compound, system, functional, remark, work function with the adsorbate [eV]
Ru(0001) surface with a 1/4 ML p(2×2) oxygen adlayer in hcp hollow sites, "adsorbed product of the step H2S → SH* + H* (H2S dissociates at a bond to H), areal coverage of 0.99 per square nanometer", r²SCAN on r²SCAN+rVV10 geometries, the product may have lower forms, 4.95